Ca₆S₅ (space group C2/m, monoclinic)
functional: r2SCAN+rVV10
avg. on-site spring constant k of Ca: 85 N/m
avg. on-site spring constant k of S: 94 N/m

Cs₂MnF₄ (cesium tetrafluoromanganate(II)) (space group I4/mmm, tetragonal)
functional: r2SCAN+U
avg. on-site spring constant k of Cs: 44 N/m
avg. on-site spring constant k of Mn: 152 N/m
avg. on-site spring constant k of F: 59 N/m

Bi₂AuK₂Rb₃ (space group R3̄m, rhombohedral)
functional: r2SCAN+rVV10
avg. on-site spring constant k of Rb: 19 N/m
avg. on-site spring constant k of K: 27 N/m
avg. on-site spring constant k of Au: 69 N/m
avg. on-site spring constant k of Bi: 61 N/m

LaGeSbO₆ (space group P312, trigonal)
functional: r²SCAN
avg. on-site spring constant k of La: 151 N/m
avg. on-site spring constant k of Ge: 421 N/m
avg. on-site spring constant k of Sb: 627 N/m
avg. on-site spring constant k of O: 231 N/m

K₃SiTe₃ (space group C2/m, monoclinic)
functional: r2SCAN+rVV10
avg. on-site spring constant k of K: 25 N/m
avg. on-site spring constant k of Si: 191 N/m
avg. on-site spring constant k of Te: 77 N/m

K₂CdC₂O₆ (space group R3̄m, rhombohedral)
functional: r²SCAN
avg. on-site spring constant k of K: 50 N/m
avg. on-site spring constant k of Cd: 140 N/m
avg. on-site spring constant k of C: 856 N/m
avg. on-site spring constant k of O: 366 N/m

leonardsenite (MgAlF₅·2H₂O)
functional: r²SCAN
avg. on-site spring constant k of Mg: 193 N/m
avg. on-site spring constant k of Al: 391 N/m
avg. on-site spring constant k of O: 605 N/m
avg. on-site spring constant k of H: 284 N/m
avg. on-site spring constant k of F: 152 N/m

CsAlF₄·2H₂O (space group C2/c, monoclinic)
functional: r²SCAN
avg. on-site spring constant k of Cs: 38 N/m
avg. on-site spring constant k of Al: 381 N/m
avg. on-site spring constant k of O: 582 N/m
avg. on-site spring constant k of H: 244 N/m
avg. on-site spring constant k of F: 124 N/m